{"compound": "InPO4", "space_group": "Pnma", "experiment": "InPO4 (orthorhombic, Cmcm): band gap = 4.5 eV", "method": "r2SCAN meta-GGA", "calculated energy gap [eV]": 3.99}
{"compound": "Lu7AgGe4O20", "space_group": "P1", "method": "HSE06 hybrid DFT", "calculated energy gap [eV]": 1.90}
{"compound": "Ge2BrF3", "space_group": "P2_12_12_1", "method": "HSE06 hybrid DFT", "calculated energy gap [eV]": 4.47}
{"compound": "Cr8PaSn7GeAs7O48", "space_group": "Cmm2", "method": "HSE06 hybrid DFT", "calculated energy gap [eV]": 3.44}
{"compound": "Cs2Ba2SrO4", "space_group": "P-3m1", "method": "HSE06 hybrid DFT", "calculated energy gap [eV]": 2.58}
{"compound": "Cd11Zn4AlPTe15", "space_group": "Cm", "method": "HSE06 hybrid DFT", "calculated energy gap [eV]": 1.63}
{"compound": "ordered CeGe0.5Si0.5", "space_group": "P2_1/m", "method": "r2SCAN meta-GGA", "calculated energy gap [eV]": 0.00}
{"compound": "MgSnI4", "space_group": "P-3m1", "method": "DD-r2SCANH with spin-orbit coupling", "calculated energy gap [eV]": 3.20}
{"compound": "rocksalt BaS", "space_group": "Fm-3m", "experiment": "band gap = 3.78 eV (rock salt, indirect)", "method": "HSE06 hybrid DFT", "calculated energy gap [eV]": 3.13}
{"compound": "corundum (Al2O3)", "experiment": "band gap = 9.0 eV (α (corundum), approximate value)", "method": "HSE06 hybrid DFT", "calculated energy gap [eV]": 8.10}
{"compound": "Be3Ta2N4", "space_group": "P6_3/mmc", "method": "HSE06 hybrid DFT", "calculated energy gap [eV]": 1.62}
{"compound": "ScPdAs", "space_group": "F-43m", "method": "HSE06 hybrid DFT", "calculated energy gap [eV]": 0.76}